Simulation summary

RPBE at r2SCAN's lattice predicts that the v<sub>Si</sub>-P<sub>Si</sub> complex in 3C-carborundum [F-43m, cubic] (3C, q = -1, Cs symmetry) has a smallest bond length r(P–C) at the defect centre of 1.714 Å.